DFT results

Within LAK on r2SCAN geometries, an In atom (bonded to 5 O; 3.49 Å from the defect) at an O vacancy (charge 0; the missing O was bonded to 2 In and 1 Ga; nearest metals In at 2.4 Å, In at 2.5 Å, Ga at 3.1 Å, Ga at 3.4 Å and In at 3.5 Å) in amorphous InGaZnO4 of low density (5.24 g/cm³) (remark: such values missed their lab check, which had only other elements; a learned potential made the glass; the sign means little, as η is near 1) is found to have a ¹¹⁵In NMR quadrupolar coupling parameter C_Q of 181 MHz.